Simulation summary

At the DFT-PBEsol level, ZrNb3C4 in R-3m (+2% biaxial strain in the (0001) plane, other dimensions held) shows a mean nearest-neighbor separation of 2.270 Å, a shortest bond length from Nb to its first coordination sphere of 2.260 Å and a maximum distance from Nb to its first-shell neighbors of 2.264 Å. According to DFT-PBEsol, InGaAlAs3 in P3m1 (+5.4% shear strain between [0001] and [11-20]) has a mean nearest-neighbor separation of 2.477 Å, a shortest bond length from As to its first coordination sphere of 2.447 Å and a maximum distance from As to its first-shell neighbors of 2.629 Å. At the DFT-PBE level, B2NP in R3m (+1.5% biaxial strain in the (0001) plane, other dimensions held) shows a mean nearest-neighbor separation of 1.707 Å, a shortest bond length from P to its first coordination sphere of 1.873 Å and a maximum distance from P to its first-shell neighbors of 1.967 Å. At the DFT-PBEsol level, Ti3Nb3SnSb in R3 (on the lattice of Zr3Nb3SnSb) shows a mean nearest-neighbor separation of 2.766 Å and an average Ti-site bond length (14 nearest neighbors) of 3.149 Å.